First-principles data

Zr2IrCo (R-3m), +1.5% shear strain between [110] and [001] / HSE06 / density of states within about 0.4 eV of the Fermi level: 0.337 states/eV per atom / largest spin moment on one atom: 1.852 μB
Cu2C3S3 (No. 2), at 3 GPa / PBEsol / density of states within about 0.4 eV of the Fermi level: 0.205 states/eV per atom
Co6Pd2Sn3Sb (No. 25) / PBEsol / density of states within about 0.4 eV of the Fermi level: 1.261 states/eV per atom / spin polarisation near the Fermi level: -50.62 % / largest spin moment on one atom: 0.928 μB
FeNi2Ga (Fm-3m), spins parallel / r²SCAN / density of states within about 0.4 eV of the Fermi level: 0.793 states/eV per atom / spin polarisation near the Fermi level: -50.40 % / largest spin moment on one atom: 3.068 μB
W2MoReSe8 (No. 44), +1% biaxial strain in the (010) plane / optB88-vdW / density of states within about 0.4 eV of the Fermi level: 0.252 states/eV per atom
LaFeIrSi2 (No. 5) / r²SCAN / density of states within about 0.4 eV of the Fermi level: 0.480 states/eV per atom / energy relative to the I-4m2 order: 0.733 meV/atom
ZrVFe3Co (No. 160), on the lattice of ZrNbFe3Co / MS-PBEl / density of states within about 0.4 eV of the Fermi level: 1.054 states/eV per atom / spin polarisation near the Fermi level: 9.06 % / largest spin moment on one atom: 1.812 μB
Ag5Cu4Ge2Sb (No. 156) / r²SCAN / density of states within about 0.4 eV of the Fermi level: 0.333 states/eV per atom
MnAu2In (No. 47) / PBEsol+SOC / density of states within about 0.4 eV of the Fermi level: 0.520 states/eV per atom / largest spin moment on one atom: 3.737 μB / largest orbital moment on one atom, in size: 0.018 μB
AgSbAs (P213), at 1 GPa / MS1 / density of states within about 0.4 eV of the Fermi level: 0.416 states/eV per atom
Hg7S6Te (No. 166) / MS-PBEl / density of states within about 0.4 eV of the Fermi level: 0.389 states/eV per atom
Co3PtSe4S4 (C2/m) / MS-PBEl / density of states within about 0.4 eV of the Fermi level: 0.488 states/eV per atom
NiGe2P3 (No. 8) / SCAN / density of states within about 0.4 eV of the Fermi level: 0.260 states/eV per atom
In4NP2Sb (No. 156), P3m1 order with 20% unlike pairs / r²SCAN / density of states within about 0.4 eV of the Fermi level: 0.115 states/eV per atom / energy relative to the P3m1 order with 40% unlike pairs: -0.313 meV/atom
KFeO3 (Pm-3m), spins up-up-down / HSE06 / density of states within about 0.4 eV of the Fermi level: 0.278 states/eV per atom / spin polarisation near the Fermi level: -50.54 % / largest spin moment on one atom: 3.251 μB
Ni8CuAu3 (No. 187), at 6 GPa / r²SCAN / density of states within about 0.4 eV of the Fermi level: 1.159 states/eV per atom / spin polarisation near the Fermi level: -68.24 % / largest spin moment on one atom: 0.681 μB
Pd10InHgSe2 (No. 139), +1% biaxial strain in the (001) plane / OFR2 / density of states within about 0.4 eV of the Fermi level: 0.380 states/eV per atom
FeCoB2 (No. 38) / LDA / density of states within about 0.4 eV of the Fermi level: 0.729 states/eV per atom / spin polarisation near the Fermi level: -23.42 % / largest spin moment on one atom: 0.939 μB
La2CoIr3B4C2 (No. 21) / BEEF-vdW / density of states within about 0.4 eV of the Fermi level: 0.570 states/eV per atom
ordered W1.5Mo0.5CuAl5 (No. 123), -1% biaxial strain in the (001) plane / r²SCAN (remark: doubtful: the average over energy may be far from the value at the Fermi level itself, and can even change the other way) / density of states within about 0.4 eV of the Fermi level: 0.123 states/eV per atom
Ta5VCo10 (No. 71), +1.5% biaxial strain in the (001) plane / PBEsol / density of states within about 0.4 eV of the Fermi level: 0.978 states/eV per atom / spin polarisation near the Fermi level: 3.67 % / largest spin moment on one atom: 0.464 μB / mean in-plane stress, positive in tension: 5.019 GPa
W3ZrS7Te (No. 156), at 2 GPa / TM (remark: doubtful: the average over energy may be far from the value at the Fermi level itself, and can even change the other way) / density of states within about 0.4 eV of the Fermi level: 0.158 states/eV per atom
La6Co2Pd (No. 162), P-31m order with 67% unlike pairs / BEEF-vdW / density of states within about 0.4 eV of the Fermi level: 1.214 states/eV per atom
Nb6Cr5Ni (Immm), on the lattice of Nb6Mo5Ni / r²SCAN / density of states within about 0.4 eV of the Fermi level: 1.045 states/eV per atom / shear modulus (Hill average): 39.45 GPa / Young's modulus (Hill average): 107.4 GPa / Poisson's ratio (Hill average): 0.362 / longitudinal speed of sound in a polycrystal: 4.953 km/s / transverse speed of sound in a polycrystal: 2.306 km/s
SrNiPt3S5O3 (No. 8) / BLYP / density of states within about 0.4 eV of the Fermi level: 0.329 states/eV per atom / spin polarisation near the Fermi level: 13.37 % / largest spin moment on one atom: 1.231 μB
V3SnO8 (No. 3), +2.25% biaxial strain in the (100) plane / r²SCAN / density of states within about 0.4 eV of the Fermi level: 0.291 states/eV per atom / spin polarisation near the Fermi level: 99.75 % / largest spin moment on one atom: 1.222 μB / energy relative to the unstrained cell: 9.889 meV/atom / mean in-plane stress, positive in tension: 6.944 GPa
LaNi3PtIn6 (No. 38) / HSE06 / density of states within about 0.4 eV of the Fermi level: 0.341 states/eV per atom
In5BN5Sb (Cm) / r²SCAN / density of states within about 0.4 eV of the Fermi level: 0.147 states/eV per atom
pyrochlore Lu2V2O7, at 4 GPa / PBEsol (remark: doubtful: the average over energy may be far from the value at the Fermi level itself, and can even change the other way) / density of states within about 0.4 eV of the Fermi level: 0.476 states/eV per atom
Zr3Fe8Zn (No. 160), spins ferromagnetic / OFR2 / density of states within about 0.4 eV of the Fermi level: 0.745 states/eV per atom / spin polarisation near the Fermi level: -7.29 % / largest spin moment on one atom: 1.868 μB
Bi9Se4S2 (No. 2) / PBEsol / density of states within about 0.4 eV of the Fermi level: 0.379 states/eV per atom
Hf2WV2Se10 (No. 164) / HSE06 / density of states within about 0.4 eV of the Fermi level: 0.282 states/eV per atom / spin polarisation near the Fermi level: 68.57 % / largest spin moment on one atom: 1.422 μB